Simulation summary

Ta5Cr (space group C2/m) | DFT-r2SCAN | distance between the nearest tantalum and chromium atoms: 2.70 Å | smallest tantalum–tantalum separation d_min: 2.80 Å
Tl3Pm2HoSe6 (space group C2/m) | r2SCAN+rVV10 | distance between the nearest holmium and selenium atoms: 2.86 Å | distance between the nearest promethium and selenium atoms: 2.93 Å | distance between the nearest thallium and selenium atoms: 3.28 Å